DFT results

| crystal | symmetry | method | result |
|---|---|---|---|
| KPbPO4 | Pnma | r2SCAN meta-GGA | 3p orbital population per K atom (occupied states) 6.0; DOS-weighted average of E − E_VBM over occupied K 3p states -11.58 eV; 6s orbital population per Pb atom (occupied states) 1.9; DOS-weighted average of E − E_VBM over occupied Pb 6s states -4.94 eV; 6p orbital population per Pb atom (occupied states) 0.9; DOS-weighted average of E − E_VBM over occupied Pb 6p states -3.25 eV |
| Nb5Pt3O | P63/mcm | r2SCAN meta-GGA | electronic DOS at the Fermi energy 0.74 per eV per atom |